Simulation summary

CrBr2 (P42/mnm) by PBE+D3(BJ) → lattice parameter a 6.309 angstrom, c 3.795 angstrom, density 4.656 g/cm3, average nearest-neighbor distance ⟨dNN⟩ 2.571 angstrom, shortest interatomic distance involving Cr 2.571 angstrom; vs expt.: CrBr2 (monoclinic, C2/m): density = 4.36 g/cm³
InGaAsSb (R3m), ε_biax = +2% in the (0001) plane by LDA → lattice parameter a 4.354 angstrom, c 20.90 angstrom, density 5.534 g/cm3, average nearest-neighbor distance ⟨dNN⟩ 2.607 angstrom, minimum distance from In to its nearest neighbors 2.610 angstrom, distance from In to its farthest first-shell neighbor 2.736 angstrom